Computed values

[ωB97M-V//r2SCAN+rVV10 with a CCSD(T) cluster correction] SiO2(101) surface (α-cristobalite) bearing 4.9 OH/nm² as single silanols, reaction O-SiMe2(NMe2)* + H2O + H2O → O-SiMe2(OH)* + HNMe2 + H2O (co-reactant's ligand exchange; following O-H* + SiMe2(NMe2)2 → O-SiMe2(NMe2)* + HNMe2; the grafted Si is bonded to one O of the surface), periodic surface cell, 1.63 nm² (remark: not checked against measurements): coadsorption energy of the two molecules prior to reaction (negative when bound) = -0.71 eV, overall reaction energy, from separated reactants to separated products = -0.26 eV, reaction energy ΔE, separated reactants → adsorbed products (before desorption) = -1.15 eV, total desorption energy for the two gaseous byproducts = 0.90 eV